## asymmetric Σ17 (1 $\bar{5}$ 5)/($\bar{7}$ $\bar{1}$ 1) boundary between fluorite CoSi$_2$ grains misoriented by 61.9° with carbon in interstitial boundary sites, site ranked 2 of 107 by stability with a machine-learned interatomic potential (1 = most stable), 0.99 solute atoms/nm²
DFT (r2SCAN) results
remark: not checked against measurements; may depend on the cell's size
segregation energy ΔE$_{seg}$ from the energetically preferred site in bulk CoSi$_2$ (negative = attractive): -1.12 eV